DFT results

Ba3La3YO9 (R3) / DFT (PBEsol) / elastic modulus C33: 172.9 GPa / elastic modulus C44: 25.92 GPa / highest zone-center phonon frequency of the computed cell: 606.4 cm-1 / mixing energy relative to Ba3Y4O9 and Ba3La4O9 in the R3 structure: 15.53 meV/atom / Poisson's ratio from the Hill-averaged bulk and shear moduli: 0.348 / longitudinal acoustic velocity (polycrystalline average): 4.930 km s⁻¹
Ti8Si5C (I-4) / r2SCAN meta-GGA / volume per atom: 14.7 Å³ per atom
orthorhombic BaMg2P2 (#70) / r2SCAN meta-GGA / shear modulus (VRH average): 22.50 GPa / isotropic Young's modulus in the Voigt–Reuss–Hill (VRH) scheme: 59.24 GPa / Poisson's ratio from the Hill-averaged bulk and shear moduli: 0.317 / longitudinal acoustic velocity (polycrystalline average): 5.077 km s⁻¹ / polycrystalline transverse sound velocity: 2.631 km s⁻¹
CdIn2PbAs4 (I-42m) / DFT-LDA (remark: doubtful: it includes the strain energy of another functional's geometry) / formation enthalpy: -0.06 eV/atom